First-principles data

ωB97X-D3(BJ) run on bimolecular oxidative-addition reaction between Pt(CH3)2(CO)(g) and SiH2Cl2(g) producing PtH(SiHCl2)(CH3)2(CO)(g) finished: q_Hirshfeld(Pt) in the first reactant = 0.26 e, length of the reacting Si–H bond in the second reactant = 1.47 Å, Si-H Mayer BO (reacting bond, reactant 2) = 0.94, silicon partial charge in reactant 2 (Hirshfeld scheme) = 0.35 e